Q: What does harmonic transition-state theory on optB88-vdW//rev-vdW-DF2 give for CC(O)CO(a) → CC(C)O(a) + O(a) on the Ir(100) facet (remark: the same calculation in rev-vdW-DF2 missed its lab check on barriers)?
A: The log10 kf(200 °C) in s⁻¹ is -0.6, the log10 kf(300 °C) in s⁻¹ is 1.6, the log10 kf(400 °C) in s⁻¹ is 3.1 and the common logarithm of the rate constant of the back reaction in s⁻¹ per site, at 300 °C and unit coverages is 5.4.

Task: estimate the harmonic transition-state theory on RPBE//rev-vdW-DF2 result for the Langmuir–Hinshelwood step H2O* + F* → HF* + OH* on the (321) surface of Mo precovered with 10.8 F per nm² (A = 1.11 nm²).
Answer: lg(kf/s⁻¹) at 200 °C, site-normalised, unit coverages 8.4, lg(kf/s⁻¹) at 300 °C, site-normalised, unit coverages 8.9, lg(kf/s⁻¹) at 400 °C, site-normalised, unit coverages 9.2 and common logarithm of the rate constant of the back reaction in s⁻¹ per site, at 300 °C and unit coverages 7.5

Task: estimate the harmonic transition-state theory on rev-vdW-DF2 result for the MoSi2(112) surface reaction NH2* → NH* + H* (tetragonal structure, Si-terminated slab, 16.9 at./nm² of preadsorbed Si) (A = 1.24 nm²) (remark: this method missed its lab check on clean surfaces' barriers; the surface itself rearranges; the layer rearranges into a lower form than its reference; the layer has a lower arrangement that the search missed; counts from the reactant's rearranged layer).
Answer: log10 kf(200 °C) in s⁻¹ 1.8, log10 kf(300 °C) in s⁻¹ 3.8 and log10 kf(400 °C) in s⁻¹ 5.1

Task: estimate the harmonic transition-state theory on rev-vdW-DF2 result for dissociation of adsorbed cyclo[C(CHCH3)CHCHCHCH] into adsorbed cyclo[C(CHCH2)CHCHCHCH] and adsorbed H on the Ni/Si-terminated NiSi(010) slab (axis convention b < a < c) (remark: this method missed its lab check on barriers).
Answer: log10 kf(200 °C) in s⁻¹ -0.2, log10 kf(300 °C) in s⁻¹ 2.0, log10 kf(400 °C) in s⁻¹ 3.6, common logarithm of the rate constant of the back reaction in s⁻¹ per site, at 300 °C and unit coverages 1.3 and log10 γ at 300 °C, γ = reaction probability per gas-surface collision 0.0

Task: estimate the harmonic transition-state theory on r2SCAN+rVV10//rev-vdW-DF2 result for the reaction Ru(cymene)(chd)* → Ru(cyclo[C(CH(CH3)2)CHCHC(CH2)CHCH])(chd)* + H* on Ru(0001) precovered with 5.0 O per nm² (1.59 nm² cell, chd: 1,3-cyclohexadiene, cymene: p-cymene) (remark: the same calculation in rev-vdW-DF2 missed its lab check on clean surfaces' barriers; may be too fast, as any rise to the separated fragments isn't counted).
Answer: log10 kf(200 °C) in s⁻¹ 10.8, log10 kf(300 °C) in s⁻¹ 11.1 and log10 kf(400 °C) in s⁻¹ 11.3

Q: What does harmonic transition-state theory on optB88-vdW//rev-vdW-DF2 give for the reaction Hf(N(CH3)2)2(Cp)* → Hf(N(CH3)2)2* + (Cp)* on Hf/N-terminated HfN(100) (remark: the same calculation in rev-vdW-DF2 missed its lab check on barriers; the barrier may be too low, as DFT didn't follow the whole path; a much lower path may exist; DFT didn't follow the whole path)?
A: The log10 kf(200 °C) in s⁻¹ is 1.6, the log10 kf(300 °C) in s⁻¹ is 3.7, the log10 kf(400 °C) in s⁻¹ is 5.1 and the common logarithm of the rate constant of the back reaction in s⁻¹ per site, at 300 °C and unit coverages is 2.1.

Task: estimate the harmonic transition-state theory on RPBE//rev-vdW-DF2 result for the reaction Rh(MeCp)(chd)* + O* → Rh(cyclo[C(CH2)CHCHCHCH])(chd)* + OH* on Rh(111) precovered with 7.6 O per nm² (1.57 nm² cell, chd: 1,3-cyclohexadiene) (remark: includes a transfer of charge that depends on the cell, and is probably overstated; the layer has a lower arrangement that the search missed; the layer rearranges into a higher form than its reference, and a lower one may exist; the search may have missed a lower arrangement of the layer; may be too fast, as any rise to the separated fragments isn't counted).
Answer: lg(kf/s⁻¹) at 200 °C, site-normalised, unit coverages -3.6, lg(kf/s⁻¹) at 300 °C, site-normalised, unit coverages -0.8 and lg(kf/s⁻¹) at 400 °C, site-normalised, unit coverages 1.1

Q: What does harmonic transition-state theory on r2SCAN+rVV10//rev-vdW-DF2 give for the surface reaction Ir(CH2CHCH2)* → Ir(CH2CHCH)* + H* over IrSi(011), Si-terminated, axes b < a < c, with a preadsorbed Cl density of 2.5 per nm² (A = 1.57 nm²) (remark: the same calculation in rev-vdW-DF2 missed its lab check on clean surfaces' barriers; the barrier may be too low, as DFT didn't follow the whole path)?
A: The log10 kf(200 °C) in s⁻¹ is -6.8, the log10 kf(300 °C) in s⁻¹ is -3.2, the log10 kf(400 °C) in s⁻¹ is -0.7 and the common logarithm of the rate constant of the back reaction in s⁻¹ per site, at 300 °C and unit coverages is 0.0.

Task: estimate the harmonic transition-state theory on rev-vdW-DF2 result for the reaction CCHCHCHCHCC* → CHCHCHC* + CHCC* on Al/Cu-terminated θ-CuAl2(101) (remark: this method missed its lab check on barriers; the surface itself rearranges; the barrier may be far too high, as the path may not begin at the reactant's lowest pose).
Answer: log10 kf(200 °C) in s⁻¹ -0.7, log10 kf(300 °C) in s⁻¹ 1.6, log10 kf(400 °C) in s⁻¹ 3.2 and common logarithm of the rate constant of the back reaction in s⁻¹ per site, at 300 °C and unit coverages 3.4

Task: estimate the harmonic transition-state theory on optB88-vdW//rev-vdW-DF2 result for HCO_ads → CO_ads + H_ads on aluminum-terminated Ni2Al3(10-11) (remark: the same calculation in rev-vdW-DF2 missed its lab check on barriers; a much lower path may exist).
Answer: log10 kf(200 °C) in s⁻¹ -3.1, log10 kf(300 °C) in s⁻¹ 0.1, log10 kf(400 °C) in s⁻¹ 2.3 and common logarithm of the rate constant of the back reaction in s⁻¹ per site, at 300 °C and unit coverages 7.2

Q: What does harmonic transition-state theory on rev-vdW-DF2 give for the reaction Ti(N(CH3)2)3(Cp)* → Ti(N(CH3)2)2(Cp)* + N(CH3)2* on Si-terminated C54-TiSi2(111) precovered with 8.8 Si per nm² (A = 1.82 nm²) (remark: this method missed its lab check on clean surfaces' barriers; the surface itself rearranges; the search may have missed a lower arrangement of the layer; may be too fast, as any rise to the separated fragments isn't counted)?
A: The log10 kf(200 °C) in s⁻¹ is 6.7, the log10 kf(300 °C) in s⁻¹ is 7.8, the log10 kf(400 °C) in s⁻¹ is 8.5 and the log10 γ at 300 °C, γ = reaction probability per gas-surface collision is -0.8.